Calculated properties

| Formula | System | Functional | Remark | Result |
|---|---|---|---|---|
| amorphous In-Ga mixed oxide with a molar In-to-Ga ratio of 1:1 | O atom (bonded to 1 In and 2 Ga; 2.68 Å from the defect) at interstitial H (charge -1; as a hydroxyl; nearest metals Ga at 2.4 Å, In at 2.6 Å, Ga at 2.9 Å, Ga at 3.0 Å and Ga at 3.1 Å) | HSE06 on r2SCAN geometries | such values missed their lab check; a learned potential made the glass; metals trap two of the electrons, and in HSE06 such forms are almost never as stable as charge +1; includes a lasting rearrangement of the glass | ¹⁷O C_Q 5.68 MHz |
| a-InGaZnO (In:Ga:Zn = 2:1:1) | O atom (bonded to 1 In and 2 Ga; 3.27 Å from the defect) at an O vacancy (charge +2; the missing O was bonded to 1 In, 1 Ga and 1 Zn; nearest metals Ga at 2.1 Å, Zn at 2.1 Å, In at 2.3 Å, In at 3.7 Å and In at 3.8 Å) | HSE06 on r2SCAN geometries | such values missed their lab check; a learned potential made the glass | ¹⁷O C_Q 4.42 MHz |
| underdense amorphous InGaZnO₄ of density 5.24 g/cm³ | O atom (bonded to 2 In and 1 Ga; 3.17 Å from the defect) at interstitial H (charge -1; as a hydroxyl; nearest metals Zn at 2.5 Å, In at 2.5 Å, In at 2.6 Å, Zn at 2.6 Å and In at 3.6 Å) | LAK on r2SCAN geometries | such values missed their lab check; a learned potential made the glass; metals trap two of the electrons, and in HSE06 such forms are almost never as stable as charge +1; includes a lasting rearrangement of the glass | ¹⁷O C_Q 4.42 MHz |
| amorphous In₂O₃ (a-In₂O₃) | O atom (bonded to 3 In; 3.67 Å from the defect) at interstitial H (charge +1; as a hydroxyl; nearest metals In at 2.6 Å, In at 2.6 Å, In at 2.9 Å, In at 3.0 Å and In at 3.2 Å) | LAK on r2SCAN geometries | such values missed their lab check; a learned potential made the glass; the sign means little, as η is near 1 | ¹⁷O C_Q -3.60 MHz |
| amorphous In-Ga-Zn oxide (In:Ga:Zn = 1:3:2) | O atom (bonded to 2 In and 1 Ga; 3.18 Å from the defect) at interstitial H (charge +1; as a hydroxyl; nearest metals Zn at 2.5 Å, In at 2.5 Å, Ga at 2.5 Å, Zn at 2.6 Å and In at 2.7 Å) | DFT (r2SCAN) | such values missed their lab check; a learned potential made the glass | ¹⁷O C_Q 3.79 MHz; quadrupolar asymmetry 0.60 |
| amorphous In-Ga oxide (In:Ga = 3:1) | O atom (bonded to 2 In and 1 Ga; to 2 In and 2 Ga without the defect; 2.48 Å from the defect) at an O vacancy holding one H (charge -1; as H on metal; the missing O was bonded to 2 In and 1 Ga; nearest metals In at 2.0 Å, In at 2.0 Å, In at 3.4 Å, In at 3.4 Å and In at 3.5 Å) | DFT (r2SCAN) | such values missed their lab check; a learned potential made the glass; metals trap two of the electrons, and in HSE06 such forms are almost never as stable as charge +1 | ¹⁷O C_Q 4.36 MHz; quadrupolar asymmetry 0.38 |
| amorphous In-Zn mixed oxide with a molar In-to-Zn ratio of 1:3 | O atom (bonded to 1 In and 3 Zn; to 1 In and 4 Zn without the defect; 3.90 Å from the defect) at interstitial H (charge -1; as H on metal; nearest metals Zn at 1.6 Å, Zn at 1.9 Å, In at 2.7 Å, Zn at 2.9 Å and Zn at 2.9 Å) | HSE06 on r2SCAN geometries | such values missed their lab check; a learned potential made the glass; usually not the lowest form at this charge; includes a lasting rearrangement of the glass | ¹⁷O C_Q 2.87 MHz |
| a-InGaZnO (In:Ga:Zn = 4:2:3) | O atom (bonded to 1 In, 1 Ga and 1 Zn; 4.00 Å from the defect) at interstitial H (charge -1; as a hydroxyl; nearest metals In at 2.3 Å, In at 2.5 Å, Zn at 2.5 Å, In at 2.6 Å and In at 2.8 Å) | HSE06 on r2SCAN geometries | such values missed their lab check; a learned potential made the glass; metals trap two of the electrons, and in HSE06 such forms are almost never as stable as charge +1 | ¹⁷O C_Q 4.95 MHz |
| a-InGaZnO (In:Ga:Zn = 1:1:2) | O atom (bonded to 1 In and 3 Zn; 2.99 Å from the defect) at interstitial H (charge -1; as H on metal; nearest metals Zn at 1.7 Å, In at 2.0 Å, Zn at 2.5 Å, Ga at 3.1 Å and Zn at 3.1 Å) | HSE06 on r2SCAN geometries | such values missed their lab check; a learned potential made the glass; usually not the lowest form at this charge | ¹⁷O C_Q -2.48 MHz |
| amorphous In-Zn mixed oxide with a molar In-to-Zn ratio of 5:1 | O atom (bonded to 2 In and 1 Zn; to 3 In and 1 Zn without the defect; 3.38 Å from the defect) at an O vacancy (charge 0; the missing O was bonded to 4 In; nearest metals In at 2.0 Å, In at 2.1 Å, In at 2.3 Å, In at 2.4 Å and In at 3.5 Å) | LAK on r2SCAN geometries | such values missed their lab check; a learned potential made the glass; it may ionize in a larger cell | ¹⁷O C_Q 3.66 MHz |
| a-InGaZnO (In:Ga:Zn = 2:1:2) | O atom (bonded to 3 In and 1 Zn at 2.04 to 2.23 Å), undefected host, quenched structure no. 2 | DFT (r2SCAN) | such values missed their lab check; a learned potential made the glass | ¹⁷O C_Q 2.90 MHz; quadrupolar asymmetry 0.20 |
| a-InGaZnO (In:Ga:Zn = 2:1:3) | O atom (bonded to 1 In and 3 Zn; 3.51 Å from the defect) at an O vacancy (charge +2; the missing O was bonded to 2 In, 1 Ga and 1 Zn; nearest metals In at 2.2 Å, Ga at 2.3 Å, In at 2.3 Å, Zn at 2.9 Å and Zn at 3.4 Å) | HSE06 on r2SCAN geometries | such values missed their lab check; a learned potential made the glass; includes a lasting rearrangement of the glass | ¹⁷O C_Q -1.83 MHz |
| amorphous In-Ga-Zn oxide (In:Ga:Zn = 4:1:1) | O atom (bonded to 2 In and 1 Zn; 2.96 Å from the defect) at an O vacancy (charge 0; the missing O was bonded to 3 In and 1 Zn; nearest metals In at 1.7 Å, In at 2.1 Å, Zn at 2.3 Å, In at 2.4 Å and Zn at 3.3 Å) | LAK on r2SCAN geometries | such values missed their lab check; a learned potential made the glass; it may ionize in a larger cell | ¹⁷O C_Q 3.94 MHz |
| a-InGaZnO (In:Ga:Zn = 2:2:1) | O atom (bonded to 1 In, 1 Ga and 1 Zn; 3.11 Å from the defect) at interstitial H (charge -1; as H on metal; nearest metals In at 1.7 Å, Ga at 2.5 Å, Ga at 2.6 Å, Zn at 3.2 Å and Ga at 3.3 Å) | DFT (r2SCAN) | such values missed their lab check; a learned potential made the glass; usually not the lowest form at this charge; includes a lasting rearrangement of the glass | ¹⁷O C_Q 4.47 MHz; quadrupolar asymmetry 0.13 |
| amorphous Ga-Zn mixed oxide with a molar Ga-to-Zn ratio of 1:2 | O atom (bonded to 2 Ga and 2 Zn; 3.71 Å from the defect) at an O vacancy (charge +2; the missing O was bonded to 1 Ga and 2 Zn; nearest metals Zn at 2.5 Å, Zn at 2.5 Å, Ga at 2.9 Å, Ga at 3.1 Å and Ga at 3.4 Å) | HSE06 on r2SCAN geometries | such values missed their lab check; a learned potential made the glass; includes a lasting rearrangement of the glass; the sign means little, as η is near 1 | ¹⁷O C_Q -2.85 MHz |
| a-InGaZnO (In:Ga:Zn = 5:1:3) | O atom (bonded to 2 In and 2 Zn; 3.59 Å from the defect) at an O vacancy holding one H (charge +1; as H on metal; the missing O was bonded to 3 In and 1 Zn; nearest metals In at 2.0 Å, In at 2.4 Å, In at 2.5 Å, Zn at 2.9 Å and In at 3.4 Å) | HSE06 on r2SCAN geometries | such values missed their lab check; a learned potential made the glass; the structure isn't a minimum in HSE06 | ¹⁷O C_Q 2.58 MHz |
| a-InGaZnO (In:Ga:Zn = 3:1:2) | O atom (bonded to 2 In and 2 Zn; 3.98 Å from the defect) at interstitial H (charge -1; as H on metal; nearest metals Zn at 1.7 Å, In at 2.0 Å, Ga at 2.9 Å, Zn at 2.9 Å and Zn at 3.2 Å) | LAK on r2SCAN geometries | such values missed their lab check; a learned potential made the glass; usually not the lowest form at this charge | ¹⁷O C_Q 1.79 MHz |
| amorphous In-Ga mixed oxide with a molar In-to-Ga ratio of 2:1 | O atom (bonded to 2 In and 1 Ga; 2.93 Å from the defect) at interstitial H (charge -1; as H on metal; nearest metals In at 1.9 Å, Ga at 2.4 Å, In at 2.6 Å, Ga at 2.9 Å and In at 3.0 Å) | LAK on r2SCAN geometries | such values missed their lab check; a learned potential made the glass; usually not the lowest form at this charge | ¹⁷O C_Q 5.59 MHz |
| amorphous In-Zn mixed oxide with a molar In-to-Zn ratio of 2:1 | O atom (bonded to 4 In and 1 Zn at 1.94 to 2.56 Å), undefected host, quenched structure no. 1 | LAK on r2SCAN geometries | such values missed their lab check; a learned potential made the glass | ¹⁷O C_Q 1.83 MHz |
| amorphous In-Ga mixed oxide with a molar In-to-Ga ratio of 1:2 | O atom (bonded to 2 In and 1 Ga; to 2 In and 2 Ga without the defect; 2.69 Å from the defect) at interstitial H (charge +1; as a hydroxyl; nearest metals Ga at 2.3 Å, In at 2.5 Å, Ga at 2.7 Å, Ga at 2.8 Å and In at 3.1 Å) | DFT (r2SCAN) | such values missed their lab check; a learned potential made the glass | ¹⁷O C_Q 5.07 MHz; quadrupolar asymmetry 0.58 |
| amorphous Ga-Zn oxide (Ga:Zn = 1:5) | O atom (bonded to 1 Ga and 3 Zn; 2.67 Å from the defect) at an O vacancy holding one H (charge +1; as H on metal; the missing O was bonded to 1 Ga and 2 Zn; nearest metals Ga at 1.9 Å, Zn at 2.0 Å, Zn at 2.6 Å, Zn at 2.8 Å and Zn at 2.9 Å) | LAK on r2SCAN geometries | such values missed their lab check; a learned potential made the glass; includes a lasting rearrangement of the glass | ¹⁷O C_Q 2.37 MHz |
| amorphous Ga₂O₃ (a-Ga₂O₃) | O atom (bonded to 3 Ga; to 4 Ga without the defect; 3.32 Å from the defect) at interstitial H (charge +1; as a hydroxyl; nearest metals Ga at 2.5 Å, Ga at 2.6 Å, Ga at 2.9 Å, Ga at 3.0 Å and Ga at 3.3 Å) | LAK on r2SCAN geometries | such values missed their lab check; a learned potential made the glass | ¹⁷O C_Q 2.65 MHz |
| amorphous In-Zn mixed oxide with a molar In-to-Zn ratio of 1:2 | O atom (bonded to 3 In and 1 Zn; to 2 In and 1 Zn without the defect; 2.90 Å from the defect) at an O vacancy (charge 0; the missing O was bonded to 2 In and 2 Zn; nearest metals In at 2.0 Å, Zn at 2.0 Å, Zn at 2.1 Å, In at 2.4 Å and Zn at 3.4 Å) | DFT (r2SCAN) | such values missed their lab check; a learned potential made the glass; it may ionize in a larger cell | ¹⁷O C_Q 3.60 MHz; quadrupolar asymmetry 0.84 |
| a-InGaZnO (In:Ga:Zn = 5:1:6) | O atom (bonded to 3 In and 1 Zn; 3.59 Å from the defect) at interstitial H (charge -1; as a hydroxyl; nearest metals Zn at 2.5 Å, In at 2.6 Å, In at 2.6 Å, Ga at 2.7 Å and Zn at 2.9 Å) | HSE06 on r2SCAN geometries | such values missed their lab check; a learned potential made the glass; it may ionize in a larger cell; metals trap two of the electrons, and in HSE06 such forms are almost never as stable as charge +1; the sign means little, as η is near 1 | ¹⁷O C_Q 2.56 MHz |